1. Ba5Ag3 (Fmmm), point defect Ba_i^0, cell size N_atoms = 32: hybrid DFT (HSE06) D(E) averaged from about 0.4 eV below to about 0.4 eV above E_F 0.829 states/eV per atom
2. PdCu3N (Pm-3m), B substituting for N, 1 in 7: DFT-PBEsol substitution energy E_sub 0.05 eV
3. CdZn4S3Te2 (Imm2), (010) slab, film thickness 8.1 Å: HISS+SOC ionization energy 5.60 eV
4. MgRh3In2 (P4/mmm), point defect Tl_In, 1 out of 8: DFT-PBEsol D(E) averaged from about 0.4 eV below to about 0.4 eV above E_F 0.294 states/eV per atom